DFT results

Compound  Symmetry  Theory  Result  measured
antifluorite Mg2Sn  Fm-3m, No. 225  GGA-PBEsol  crystallographic density Dx 3.629 g/cm3; mean distance to the closest neighbouring atom 2.919 Å; length of lattice vector a 6.741 Å; average nearest-neighbor distance at the 8-coordinate Sn site 2.919 Å  density 3.6 g/cm³ (cubic, 298 K), a = 6.777 Å (fluorite type (C1))
Eu2BN2F  Pnma  PBE+U  largest local magnetic moment (spin contribution) 6.730 μ_B  -